DFT results

Formula	Symmetry	System	Theory	Remark	Specific surface energy [J/m^2]	experiment
cubic LiLu2Pt	Fm-3m	(110) face, 9.6 Å thin film	DFT (r2SCAN)	-	1.15	-
orthorhombic PtSn4	Ccce	(001) face, 12.8 Å thin film	DFT (PBEsol)	-	0.79	-
Cs2MoTlF6	Fm-3m	(110) surface, 13.5 Å film	PET-OMat-S (machine-learned potential)	-	0.18	-
AlCu	P-6m2	(11-20) surface, 13.8 Å film	DFT (PBEsol)	doubtful: the k-mesh, or the interpolation on it, may be too coarse	1.23	-
cubic LiCdPtSn	F-43m	(110) face, 4.6 Å thin film	WC	doubtful: it includes the strain energy of another functional's geometry	0.81	-
2H-GaCuO2	P6_3/mmc	(10-10) face, 7.9 Å thin film	SevenNet-0 (machine-learned potential)	-	0.59	-
tetragonal Au	I4/mmm	(001) face, 5.7 Å thin film	EAM (force field)	-	1.58	Au (Fm-3m): mean surface energy = 1.41 J/m² (at melting point, in vacuum, zero creep)
AuCu3-type YSn3	Pm-3m	(111) face, 8.0 Å thin film	WC	doubtful: it includes the strain energy of another functional's geometry	0.57	-